{"formula": "reaction Cu(Me-amd)* → Cu(CH3NC(CH3)NCH2)* + H* on Al-terminated θ-CuAl2(001) precovered with 16.4 H per nm²", "case": "1.46 nm² cell, Me-amd: N,N'-dimethylacetamidinate", "xc": "harmonic transition-state theory on rev-vdW-DF2", "remark": "this method missed its lab check on clean surfaces' barriers; the barrier may be too high, as the path starts above the reactants' lowest state; the surface itself rearranges; the layer rearranges into a higher form than its reference, and a lower one may exist; the search may have missed a lower arrangement of the layer; may include a further rebuilding of the surface; may be too fast, as any rise to the separated fragments isn't counted", "log₁₀ of the reaction probability per gas-surface collision at 300 °C, without blocking by the layer": 0.0}
{"formula": "V_O near the SiO2/Si0.5Ge0.5(001) interface, Si0.5Ge0.5 strained to Si", "case": "5.7 Å into the amorphous SiO2 from interface 1, total charge 0, reaction: Si-Si + H2 → Si-H + H-Si", "xc": "r2SCAN meta-GGA", "remark": "one path at one site in one model; the reactants have a lower arrangement; only H's modes are counted; not checked against measurements", "forward-barrier shift from zero-point motion with hydrogen [eV]": -0.034, "zero-point energy of the transition state minus that of the reactant state, with deuterium [eV]": -0.024, "zero-point correction to the reverse barrier with hydrogen [eV]": -0.103, "zero-point energy correction to the reverse barrier for deuterium [eV]": -0.073, "ZPE correction to the reaction energy (H) [eV]": 0.069, "ZPE correction to ΔE_rxn with D in place of H [eV]": 0.049}
{"formula": "A-type lanthana", "case": "nickel atom occupying a lanthanum lattice site, net magnetization 2 μB (q = -1), 1 μB (q = -2), metastable geometry for q = -1", "xc": "HSE06 hybrid DFT", "remark": "it has rearranged away from the named sites", "ε(-/2-) − Ev [eV]": 3.27, "Ec − ε(-/2-) [eV]": 1.97}
{"formula": "one W atom adsorbed on two Mo monolayers grown pseudomorphically on Ta(110)", "xc": "transition-state theory on RPBE with r2SCAN+rVV10's prefactor", "remark": "not checked against measurements; the added element's arrangement is assumed", "surface-diffusion hop rate per path, lowest-barrier direction, 25 °C [s⁻¹]": 0.12, "surface-diffusion hop rate per path, lowest-barrier direction, 100 °C [s⁻¹]": 58, "surface-diffusion hop rate per path, lowest-barrier direction, 250 °C [s⁻¹]": 64000, "surface-diffusion hop rate per path, lowest-barrier direction, 400 °C [s⁻¹]": 3.1e+06}
{"formula": "aqueous conversion of [Cu(C2H3O2)3(H2O)2]⁻ (square pyramidal, doublet, ligand bound by 3 carboxyl O) to [Cu(C2H3O2)3]⁻ (square planar, doublet, ligand bound by 4 carboxyl O)", "case": "balanced by liquid water; ligand, in any protonation state: acetate", "xc": "LC-ωPBE-D3(BJ)/SMD//B3LYP-D4 with no outer waters", "remark": "not checked against measurements", "ΔG° at 25 °C [kJ mol⁻¹]": -11.0}
{"formula": "Zr at the Σ7 (0001) twist grain boundary in hcp Ru", "case": "one solute atom per 1.33 nm²", "xc": "DFT (PBEsol)", "remark": "only its sign in r2SCAN was checked against measurements", "effect of solute on work of separation, per solute atom, Rice-Wang (positive = cohesion-enhancing, negative = embrittling), ground-state solute site on either fracture surface [eV]": -0.91}
{"formula": "gas-phase conversion of Hf(N(CH3)2)4 to Hf(N(CH3)2)3(SiHCl2) by SiH2Cl2 with elimination of HN(CH3)2", "xc": "ωB97X-D3(BJ)", "Hf–N interatomic distance for the bond that reacts in the first reactant [Å]": 2.05, "Mayer's bond order for the reacting hafnium-nitrogen bond in the first-listed reactant": 1.04, "first reactant's Hirshfeld charge on hafnium [e]": 0.70, "H–Si bond length (reacting bond, second reactant) [Å]": 1.47, "H–Si Mayer bond order in the second reactant (reacting bond)": 0.94}
{"formula": "clean Mo(110)", "case": "W atom (in C10H24N3W; bonded to 3 N, and to Mo of the surface) of reacted W(NtBu)2(NMe2)2 (split into C10H24N3W (on Mo) and C2H6N (on Mo)), areal coverage of 0.65 per square nanometer", "xc": "RPBE ΔSCF on r2SCAN+rVV10 geometries", "remark": "its lab check passed, but had no case like this; its calibration, in a metal, may not carry over; other products may be lower; less sure for a transition metal in a compound", "BE(W 4f7/2) relative to the Fermi edge with single-line experimental calibration [eV]": 31.86}
{"formula": "initially bare amorphous InGaZnO4 surface with O replaced by 2 F (7.7 per nm²)", "case": "recoil ejection of ZnF from the surface, kick along the outward normal to the group ZnF as a whole with ligands that it shared with its neighbours, which has 1 Zn-O, 3 Zn-F and 1 F-Ga bonds to the surface and whose Zn lies 1.01 Å below the highest atom, 1.16 nm² cell at 0 K", "xc": "r2SCAN molecular dynamics", "remark": "not checked against measurements; may be off, as the trajectory didn't conserve energy well; a learned potential made the glass", "estimated kinetic energy of outward center-of-mass motion of escaped ZnF2 for a recoil of 7.113 eV [eV]": 0.14}
{"formula": "a-Ga-Zn-O (cation ratio Ga:Zn = 2:1)", "case": "O atom (bonded to 2 Ga and 1 Zn; 2.60 Å from the defect) at interstitial H (charge -1; as a hydroxyl; nearest metals Ga at 2.4 Å, Ga at 2.5 Å, Ga at 2.6 Å, Ga at 2.8 Å and Zn at 3.0 Å)", "xc": "LAK on r2SCAN geometries", "remark": "such values missed their lab check; a learned potential made the glass; metals trap two of the electrons; includes a lasting rearrangement of the glass", "oxygen-17 quadrupolar coupling C_Q [MHz]": 5.03}
{"formula": "a-In-Zn-O (cation ratio In:Zn = 2:1)", "case": "O atom (bonded to 3 In and 1 Zn; 2.61 Å from the defect) at an O vacancy (charge +2; the missing O was bonded to 4 In; nearest metals In at 2.4 Å, In at 2.4 Å, In at 2.7 Å, In at 2.9 Å and Zn at 3.6 Å)", "xc": "r2SCAN meta-GGA", "remark": "not checked against measurements; a learned potential made the glass; without the cell's charged background, about 0.2 eV higher per unit of positive charge; with the core hole its sign may differ", "initial-state ΔBE(O 1s) vs. the O mean in the defect-free film [eV]": 0.43, "initial-state chemical shift of the O 1s XPS binding energy from the same atom's defect-free value [eV]": 0.43}
{"formula": "Ba,Nb co-doped antipolar orthorhombic Pbca HfO2 with 3.12% Ba and 6.25% Nb on the cation sites", "case": "cell and ions relaxed to zero stress, single Hf29Nb2BaO64 SQS cell", "xc": "DFT-LDA", "remark": "not checked against measurements", "shortest cell edge in the pseudocubic setting [Å]": 4.965, "median of the three pseudocubic lattice parameters [Å]": 5.020, "longest pseudocubic lattice constant [Å]": 5.191}
{"formula": "a shorted capacitor of polar (Pca21) Hf0.5Zr0.5O2 (111) between Pt(111) electrodes", "case": "6 cation planes thick, ordered alloy, fcc Pt strained to fit the film, abrupt single-domain model, polarization counted from cubic fluorite, with Si in place of all the outermost cations at its top interface", "xc": "RPBE on r2SCAN+rVV10 geometries", "remark": "not checked against measurements; an electrode reconstructed; an energy is sensitive to the k-mesh", "ΔE (Pup state minus P_down state) [J/m2]": 0.77}
{"formula": "4H-silicon carbide", "sg": "#186", "case": "boron atom occupying a silicon lattice site neighboring a magnesium atom occupying a silicon lattice site, 4H polytype, charge -1, spin 1, on the quasi-cubic site of Si and the quasi-cubic site of Si, about C1 symmetry, nucleus: C with 3 Si at 1.83 Å and 1 Mg at 2.09 Å, 3.6 Å from the atom with the most spin", "xc": "DD-PBE0 on HSE06 geometries", "remark": "the ground state is unsure", "isotropic ¹³C hyperfine coupling constant [MHz]": 5.59, "¹³C anisotropic hyperfine parameter b (A∥ = a + 2b) [MHz]": 5.61, "N↑ − N↓ in the atom's Voronoi cell [electrons]": 0.116}
{"formula": "a-Ga-Zn-O (cation ratio Ga:Zn = 1:2)", "case": "O atom (bonded to 2 Ga and 2 Zn; to 2 Ga and 1 Zn without the defect; 3.14 Å from the defect) at an O vacancy (charge 0; the missing O was bonded to 1 Ga and 3 Zn; nearest metals Zn at 1.5 Å, Ga at 1.7 Å, Zn at 2.2 Å, Zn at 2.2 Å and Zn at 3.3 Å)", "xc": "LAK on r2SCAN geometries", "remark": "such values missed their lab check; a learned potential made the glass", "oxygen-17 quadrupolar coupling C_Q [MHz]": 4.35}
{"formula": "single free-standing layer of hexagonal BN", "case": "one impact of a neutral 5 eV H atom, incident along the normal, on a line that passes 0.71 Å from B at the top and 0.73 Å from N at the top, slab at 0 K", "xc": "r2SCAN molecular dynamics", "remark": "one trajectory, not a mean", "max. H depth relative to the highest host atom (positive below, negative above) [Å]": -0.63, "projectile–B d_min over the whole run [Å]": 0.95, "projectile–N d_min over the whole run [Å]": 1.00, "maximum B recoil energy in the slab [eV]": 0.50, "maximum N recoil energy in the slab [eV]": 0.38}